[r2SCAN + Landauer transport] Mo substituting for Si at the (110) twin boundary in MnP-type NiSi, 1.47 solute atoms per nm² (remark: this method missed its lab check on pure metals' clean boundaries; may not be converged): specific resistance added to the clean boundary's = 0.5 fΩ m², specific resistance = 1.67 fΩ m², mean electron reflection probability = 50.3 %, Landauer conductance per area = 0.3007 ×10¹⁵ S/m²
[ωB97M-V//ωB97X-D3(BJ)] polar dissociation of an isolated C₂H₅I molecule to C₂H₅⁺ and I⁻ by electron impact, parent molecule: iodoethane (remark: not checked against measurements): thermochemical threshold energy at 0 K = 7.35 eV